First-principles data

NbSnSe2Te2 (space group P2/m)
functional: rev-vdW-DF2
electronic density of states near the Fermi level (within about 0.2 eV): 0.479 states/eV per atom

In2GaNAs2 (space group P3m1)
functional: DFT-PBEsol
electronic density of states near the Fermi level (within about 0.2 eV): 0.123 states/eV per atom

Ti2MnRu (space group P4/mmm)
functional: DFT (LDA)
volume per atom: 13 A^3/atom

BaSrCoNiO5 (space group Pmmm), -4.5% biaxial strain in the (100) plane
functional: DFT-PBE
lattice parameter along the a axis: 3.954 Å
unit-cell edge length b: 5.328 Å
length of lattice vector c: 5.343 Å
volumetric mass density: 6.234 g/cm³
mean NN distance: 2.049 Å
minimum first-shell distance around Sr: 2.664 Å

Ga2Al2Sb3As (space group R3m)
functional: DFT-PBEsol
formation energy from the elements: -0.1 eV per atom

Ni3Pd (space group Cmmm)
functional: DFT-PBE
remark: doubtful: the average over energy may be far from the value at the Fermi level itself, and can even change the other way
electronic density of states near the Fermi level (within about 0.2 eV): 1.438 states/eV per atom

K2Mn3GaO8 (space group C2/m)
functional: DFT-r2SCAN
maximum atom-resolved spin moment: 3.790 Bohr magnetons

GaBSb2 (space group P-4m2)
functional: DFT-PBE
volume per atom: 24 A^3/atom

In6ScBN8 (space group P-42m)
functional: MACE-MPA-0 (machine-learned potential)
bulk elastic modulus: 120 GPa

SrCaRu2O6 (space group Fm-3m)
functional: PBEsol+U
electronic density of states near the Fermi level (within about 0.2 eV): 0.502 states/eV per atom
degree of spin polarisation around EF: 9.45 %
maximum atom-resolved spin moment: 1.172 Bohr magnetons

Zn2SSe (space group P-4m2), -1.5% uniaxial strain along [100]
functional: DFT-PBEsol
remark: without LO-TO splitting
highest phonon wavenumber at q = 0 (without LO–TO splitting): 290 cm⁻¹

TmMn2Al10 (space group Cmcm)
functional: DFT-PBE
lattice parameter along the a axis: 8.976 Å
unit-cell edge length b: 10.20 Å
length of lattice vector c: 9.015 Å

Hf3CrCo5Ni3 (space group R3m)
functional: DFT-PBE
magnetic moment per atom: 0.5 μB/atom

MnPtNi6 (space group P4/mmm), +1% axial strain in the [110] direction
functional: DFT-PBEsol
volume per atom: 11 A^3/atom

Hf3Zr3TiN7 (space group I4mm), -2.4% biaxial strain in the (100) plane
functional: PET-MAD-S 1.6 (machine-learned potential)
volume per atom: 11 A^3/atom

ZrPdNi2Si4 (space group Pm)
functional: DFT-PBEsol
lattice parameter along the a axis: 5.440 Å
unit-cell edge length b: 3.620 Å
length of lattice vector c: 11.46 Å
volumetric mass density: 6.330 g/cm³
mean NN distance: 2.366 Å
β angle of the conventional unit cell: 96.61 °

V2SSe2 (space group P-3m1), pressurized to 4 GPa
functional: PBE+D3(BJ)
lattice parameter along the a axis: 3.182 Å
length of lattice vector c: 9.902 Å
volumetric mass density: 5.583 g/cm³
mean NN distance: 2.227 Å
minimum first-shell distance around S: 2.120 Å
distance from sulfur to the furthest atom in its first coordination sphere: 2.120 Å

MoSSe (space group P-6m2), +0.75% isotropic strain within the (0001) plane
functional: DFT (LDA)
volume per atom: 18 A^3/atom

SnGe5 (space group C2/m), -1% isotropic strain within the (001) plane
functional: DFT (LDA)
volume per atom: 23 A^3/atom

Ta3V8W (space group R3m), -2.4% isotropic strain within the (0001) plane
functional: PET-OMat-S (machine-learned potential)
volume per atom: 15 A^3/atom

ordered Mo0.5W0.5S2, two-dimensional (2D) nanosheet, in-plane εxx = εyy = +1.5%
functional: DFT-PBEsol
EA: 4.3 eV

Cd2GeSiN4 (space group P21)
functional: r²SCAN+rVV10
effective mass of electrons: 0.23 m₀

AgBiCl4 (space group C2/m)
functional: PBE+D3(BJ)
remark: doubtful
harmonic mean of the directional hole effective masses: 1.971 m₀

Sr4PdPb (space group Pmn21), -3.6% axial strain in the [010] direction
functional: DFT-PBE
calculated bandgap: 0.0 eV

BaSrOTe (space group P4/mmm)
functional: DFT-PBE
remark: without LO-TO splitting
highest phonon wavenumber at q = 0 (without LO–TO splitting): 183 cm⁻¹

FeCo2Pd (space group P4mm), +3.6% isotropic strain within the (110) plane
functional: DFT-r2SCAN
magnetic moment per atom: 1.8 μB/atom

SiGe (space group Imm2), +1% biaxial strain in the (001) plane
functional: GFN1-xTB (tight binding)
lowest q = 0 optical phonon frequency ν_opt (minus sign if imaginary): 56.23 cm⁻¹

ordered MoSe0.5Te1.5 (space group P-3m1), P-3m1 ordered phase, 5% dissimilar pairs
functional: rev-vdW-DF2
volume per atom: 24 A^3/atom

TaPbS2 (space group P63/mmc)
functional: DFT (LDA)
second-order elastic constant C44: 7.31 GPa
Poisson's ratio (Voigt–Reuss–Hill average): 0.344

ordered Mg0.25Zn0.75O (space group Amm2), -3% axial strain in the [010] direction
functional: DFT-PBE
distance from zinc to the furthest atom in its first coordination sphere: 2.047 Å
mean strain normal to the load axis: 0.873 %

rock-salt barium oxide, pressurized to 1 GPa
functional: DFT-r2SCAN
volume per atom: 21 A^3/atom

Mo5Ge3 (space group P63/mcm)
functional: DFT-PBE
calculated bandgap: 0.0 eV
measured: Mo5Ge3 (I4/mcm): band gap 0 eV (metallic, no gap)